DFT results

Q: What does DFT-r2SCAN give for In2O3 (Ia-3) with Se on 6.25% of the In sites (1.9×10²¹ cm⁻³) (periodic array of neutral dopants, site beside 6 O, at the undoped r2SCAN lattice, site symmetry 1, no spin-orbit coupling) (remark: the same calculation in HSE06 missed its lab check; another form is close in energy, and other methods may prefer it)?
A: The Fermi energy referenced to the VBM is 3.333 eV, the optical band gap widening is 1.711 eV, the optical effective mass of the conduction electrons is 0.524 mₑ and the unscreened plasma frequency is 2.24 eV.

Q: What does HSE06 on r2SCAN geometries give for ZnO (P63mc) with Ge on 2.08% of the Zn sites (8.8×10²⁰ cm⁻³) (periodic array of neutral dopants, at the undoped r2SCAN lattice, site symmetry 3m, no spin-orbit coupling) (remark: this method missed its lab check; the Fermi level is uncertain)?
A: The Fermi energy referenced to the VBM is 3.749 eV and the optical band gap widening is 1.424 eV.

Task: estimate the HSE06 on r2SCAN geometries result for cubic BN (F-43m) doped with Sn on 3.12% of the B sites (2.7×10²¹ cm⁻³) (regularly spaced neutral dopants, constrained to the pristine r2SCAN cell, no SO coupling) (remark: this method missed its lab check).
Answer: Fermi energy referenced to the VBM 6.243 eV, optical effective mass of the conduction electrons 0.450 mₑ and unscreened plasma frequency 2.85 eV

Task: estimate the TASK on r2SCAN geometries result for cubic ZnS (F-43m) with Br at 1.56% of the S positions and a dopant density of 4.0 × 10²⁰ /cm³ (regularly spaced neutral dopants, constrained to the pristine r2SCAN cell, no SO coupling) (remark: the same calculation in HSE06 missed its lab check).
Answer: Fermi energy referenced to the VBM 4.411 eV, optical band gap widening 0.654 eV, optical effective mass of the conduction electrons 0.402 mₑ and unscreened plasma frequency 1.17 eV